{"compound": "orthorhombic CaRh₂B₂(010)", "space_group": "#70", "system": "t_film = 6.9 Å", "method": "DFT-HSE06", "remark": "doubtful: it includes the strain energy of another functional's geometry", "surface energy [J/m^2]": 1.9}
{"compound": "MoMn₂Al", "system": "slab cut parallel to the (110) plane, ~8 Å thick, outermost Al replaced by Sn", "method": "DFT (LDA)", "magnetic moment [μB per atom]": 0.4}
{"compound": "cubic LaCu₇O₁₂", "space_group": "#204", "system": "neutral missing Cu atom (6-fold site), 40-atom simulation cell", "method": "DFT-r2SCAN", "DOS within ~0.4 eV of EF [states/eV per atom]": 0.406}
{"compound": "orthorhombic Rb₂CoSe₂", "space_group": "#72", "system": "Mn on the Co site, 1 of 6 replaced", "method": "DFT-PBEsol", "remark": "not the ground state", "DOS within ~0.4 eV of EF [states/eV per atom]": 0.591, "near-EF spin polarization [%]": -55.46, "total spin magnetic moment of the cell [μ_B]": 19.97, "largest on-site spin moment [μ_B]": 4.096}